First-principles data

Compound & Symmetry & System & Functional & Remark & Result \\
\hline
CoSi2 & P6/mmm & - & OFR2 & - & calculated band gap E$_g$ 0.0 eV \\
tetragonal ordered NbW$_{0.25}$Mo$_{0.75}$ & I4/mmm, No. 139 & ordering with I4/mmm symmetry, 42% of pairs unlike & r2SCAN & - & formation enthalpy -0.1 eV/atom \\
monoclinic Pd$_3$Si$_4$ & C2/m, No. 12 & - & MS-B86bl & doubtful: it includes the strain energy of another functional's geometry & formation enthalpy -0.3 eV/atom \\
monoclinic C$_2$H$_6$Cd & P2$_1$/c, No. 14 & +4.5% [010]/[100] shear strain & HSE06+D3 & doubtful & harmonic average of the effective mass of holes over crystal directions 1.328 mₑ \\
monoclinic Cs$_3$Au$_2$I & C2/c, No. 15 & - & PBEsol & - & atomic volume 49 A^3/atom \\
tetragonal CaCoNiGa$_2$ & P4$_2$/mmc, No. 131 & - & MACE-MPA-0 (machine-learned potential) & without LO-TO splitting & maximum zone-center phonon frequency (no LO-TO splitting) 234 1/cm \\
rhombohedral bismuth oxyfluoride & R$\bar{3}$m, No. 166 & same cell size and shape as HoOF & PBEsol & - & G$_{VRH}$ 39.53 GPa; isotropic Young's modulus in the Voigt–Reuss–Hill (VRH) scheme 112.3 GPa; elastic stiffness coefficient c$_{11}$ 290.5 GPa; elastic stiffness coefficient c$_{12}$ 210.0 GPa; elastic stiffness coefficient c$_{13}$ 206.8 GPa \\
Ga2AlAs2P & P3m1 & - & HSE06 & - & formation enthalpy -0.5 eV/atom \\
triclinic YBrClI & P$\bar{1}$, No. 2 & uniaxial [010] strain of +0.5% & HSE06+D3(BJ) & - & calculated min. direct gap 3.633 eV \\
rhombohedral carbonyl sulfide & R3m, No. 160 & pressurized to 1.5 GPa & GW (G0W0@r2SCAN) & - & calculated band gap E$_g$ 8.2 eV \\
monoclinic Nd$_2$Ru$_2$Al$_2$C & C2/m, No. 12 & - & HSE03 & - & calculated band gap E$_g$ 0.0 eV \\
orthorhombic RhCoAl & Fmmm, No. 69 & - & SevenNet-0 (machine-learned potential) & doubtful: it relaxed to a cell whose proportions differ from the given one's by over 8% & formation enthalpy -0.2 eV/atom \\